{"compound": "monoclinic (P21/c) ZrO2 with La on 12.5% of the cation sites and compensating vacancies on 3.12% of the O sites, with the dopants clustered on neighbouring sites", "system": "stress-free, Zr28La4O62 cell", "method": "r²SCAN+rVV10", "remark": "a more distorted form of the stress-free monoclinic phase is lower", "Born effective charge Z* of La (average) [e]": 4.30, "Born effective charge Z* of Zr (average) [e]": 5.27, "Born effective charge Z* of O (average) [e]": -2.66}
{"compound": "polar orthorhombic (Pca21) ZrO2 with La on 6.25% of the cation sites and compensating vacancies on 1.56% of the O sites, with the dopants filling adjacent cation planes in turn, normal to the polar phase's b axis", "system": "stress-free, Zr30La2O63 cell", "method": "r²SCAN+rVV10", "Born effective charge Z* of La (average) [e]": 4.30, "Born effective charge Z* of Zr (average) [e]": 5.35, "Born effective charge Z* of O (average) [e]": -2.69}